Within r²SCAN on HSE06 geometries, a Ti-on-Al substitution paired with a Li-on-Al substitution (Ti$_{\mathrm{Al}}$–Li$_{\mathrm{Al}}$) in AlN (charge 0, spin 1/2, about Cs symmetry, nucleus: N with 4 Al at 1.89 to 1.90 Å, 2.89 Å from the atom with the most spin) is found to have a C$_{Q}$(¹⁴N) of 0.21 MHz and a Voronoi spin population of the atom of 0.047 electrons.